DFT results

At the r2SCAN meta-GGA level, LaIrAl2 (Cmcm) (remark: metallic, and in good metals electrons carry most of the heat) shows a ratio of bulk modulus to shear modulus of 2.45, a longitudinal speed of sound of 4.17 km/s, a sound velocity v_T (shear mode) of 2.14 km/s, an average sound velocity of 2.40 km/s, a Debye temperature (Θ_D) of 259 K and a κ_min of 0.62 W/m·K.